Simulation summary

We ran DFT (r2SCAN) on germanium(IV) sulfide (space group I-42d, No. 122) and found that its mean onsite force constant of the germanium atoms is 259 N/m and its mean onsite force constant of the sulfur atoms is 151 N/m.
When V2CuBaO7 (space group Pnma, No. 62) is calculated with DFT (r2SCAN), the mean onsite force constant of the barium atoms is 89 N/m, the mean onsite force constant of the copper atoms is 194 N/m, the mean onsite force constant of the vanadium atoms is 784 N/m and the mean onsite force constant of the oxygen atoms is 245 N/m.
When BaCO3 (space group Pmmn) is calculated with DFT (r2SCAN), the mean onsite force constant of the barium atoms is 89 N/m, the mean onsite force constant of the carbon atoms is 876 N/m and the mean onsite force constant of the oxygen atoms is 368 N/m.
We ran r2SCAN+rVV10 on ordered Cd0.6Zn0.4Te0.2Se0.8 (space group Imm2, No. 44) and found that its mean onsite force constant of the cadmium atoms is 91 N/m, its mean onsite force constant of the zinc atoms is 88 N/m, its mean onsite force constant of the tellurium atoms is 119 N/m and its mean onsite force constant of the selenium atoms is 124 N/m.